Computed values

PrHg(110) [Pm-3m] deposited on CdSe(110) [F-43m] was studied in r²SCAN+rVV10, where its shortest nearest-neighbour distance across the interface equals 2.75 Å and its potential step due to the interface dipole equals -1.04 eV. Within r²SCAN+rVV10 with HSE06 band edges, InAs(100) [F-43m]/MgGeAs2(001) [I-42d] (remark: not checked against measurements) is found to have a valence-band edge of the film above that of the substrate of 0.17 eV and a conduction-band edge of the film above that of the substrate of -1.05 eV.